With r²SCAN+rVV10, we obtain for TlGaZrCl6 in P-31c a main component V$_{zz}$ of the EFG tensor at Tl of 3.10 ×10²¹ V/m², an electric field gradient asymmetry η at the thallium nucleus of 0.00, a main component V$_{zz}$ of the EFG tensor at Ga of 0.98 ×10²¹ V/m², an electric field gradient asymmetry η at the gallium nucleus of 0.00, a Ga quadrupolar coupling constant C$_Q$ (absolute value) of 4.06 MHz and a frequency of the uppermost Ga NQR line of 2.03 MHz.
Calculations on C6H6Cl2N2OPd in P21/c with r²SCAN+rVV10 yield a main component V$_{zz}$ of the EFG tensor at O of 21.1 ×10²¹ V/m², an electric field gradient asymmetry η at the oxygen nucleus of 0.71, an O quadrupolar coupling constant C$_Q$ (absolute value) of 13.1 MHz and a frequency of the uppermost O NQR line of 3.63 MHz.
With r²SCAN+rVV10, we obtain for triclinic C$_{14}$H$_{16}$CuF$_6$N$_8$O$_6$S$_2$ in No. 2 a main component V$_{zz}$ of the EFG tensor at Cu of -9.62 ×10²¹ V/m², an electric field gradient asymmetry η at the copper nucleus of 0.06, a Cu quadrupolar coupling constant C$_Q$ (absolute value) of 51.2 MHz, a frequency of the uppermost Cu NQR line of 25.6 MHz, a main component V$_{zz}$ of the EFG tensor at S of 2.12 ×10²¹ V/m² and an electric field gradient asymmetry η at the sulfur nucleus of 0.30.
Calculations on orthorhombic Pt$_6$Pd$_6$La in No. 71 with r²SCAN yield a main component V$_{zz}$ of the EFG tensor at La of 1.51 ×10²¹ V/m², an electric field gradient asymmetry η at the lanthanum nucleus of 0.14, a La quadrupolar coupling constant C$_Q$ (absolute value) of 7.51 MHz and a frequency of the uppermost La NQR line of 1.61 MHz.
With r²SCAN, we obtain for tetragonal Cu$_4$CsS$_3$ in No. 123 a main component V$_{zz}$ of the EFG tensor at Cs of -7.12 ×10²¹ V/m², an electric field gradient asymmetry η at the cesium nucleus of 0.00, a Cs quadrupolar coupling constant C$_Q$ (absolute value) of 0.590 MHz, a frequency of the uppermost Cs NQR line of 0.127 MHz, a main component V$_{zz}$ of the EFG tensor at Cu of -4.43 ×10²¹ V/m² and an electric field gradient asymmetry η at the copper nucleus of 0.39.
With r²SCAN, we obtain for LaPd2ZnGa in #119 a main component V$_{zz}$ of the EFG tensor at La of 7.05 ×10²¹ V/m², an electric field gradient asymmetry η at the lanthanum nucleus of 0.00, a La quadrupolar coupling constant C$_Q$ (absolute value) of 35.1 MHz, a frequency of the uppermost La NQR line of 7.53 MHz, a main component V$_{zz}$ of the EFG tensor at Pd of -5.06 ×10²¹ V/m² and an electric field gradient asymmetry η at the palladium nucleus of 0.78.
Calculations on orthorhombic HgCu$_4$F$_{12}$ in No. 71 with r²SCAN yield a main component V$_{zz}$ of the EFG tensor at Cu of -12.0 ×10²¹ V/m², an electric field gradient asymmetry η at the copper nucleus of 0.16, a Cu quadrupolar coupling constant C$_Q$ (absolute value) of 63.9 MHz and a frequency of the uppermost Cu NQR line of 32.1 MHz.
Calculations on triclinic Al$_2$AuCu$_6$ in No. 2 with r²SCAN yield a main component V$_{zz}$ of the EFG tensor at Al of -0.31 ×10²¹ V/m², an electric field gradient asymmetry η at the aluminum nucleus of 0.69, an Al quadrupolar coupling constant C$_Q$ (absolute value) of 1.10 MHz and a frequency of the uppermost Al NQR line of 0.306 MHz.
Calculations on orthorhombic GaRh$_6$Mg$_5$ in No. 71 with r²SCAN yield a main component V$_{zz}$ of the EFG tensor at Ga of 0.52 ×10²¹ V/m², an electric field gradient asymmetry η at the gallium nucleus of 0.54, a Ga quadrupolar coupling constant C$_Q$ (absolute value) of 2.15 MHz and a frequency of the uppermost Ga NQR line of 1.13 MHz.
Calculations on orthorhombic AlPt$_2$Sr$_2$ in No. 43 with r²SCAN yield a main component V$_{zz}$ of the EFG tensor at Sr of -8.02 ×10²¹ V/m², an electric field gradient asymmetry η at the strontium nucleus of 0.91, a Sr quadrupolar coupling constant C$_Q$ (absolute value) of 59.1 MHz, a frequency of the uppermost Sr NQR line of 9.15 MHz, a main component V$_{zz}$ of the EFG tensor at Al of -2.34 ×10²¹ V/m² and an electric field gradient asymmetry η at the aluminum nucleus of 0.70.
Calculations on orthorhombic CdAu$_3$Mg$_2$Y$_3$ in No. 38 with r²SCAN yield a main component V$_{zz}$ of the EFG tensor at Mg of 0.36 ×10²¹ V/m², an electric field gradient asymmetry η at the magnesium nucleus of 0.25, a Mg quadrupolar coupling constant C$_Q$ (absolute value) of 1.72 MHz, a frequency of the uppermost Mg NQR line of 0.509 MHz, a main component V$_{zz}$ of the EFG tensor at Cd of 3.20 ×10²¹ V/m² and an electric field gradient asymmetry η at the cadmium nucleus of 0.20.
Calculations on CuMn2GeS4 in I-42m with r²SCAN yield a main component V$_{zz}$ of the EFG tensor at S of 9.49 ×10²¹ V/m², an electric field gradient asymmetry η at the sulfur nucleus of 0.19, a S quadrupolar coupling constant C$_Q$ (absolute value) of 15.9 MHz and a frequency of the uppermost S NQR line of 8.01 MHz.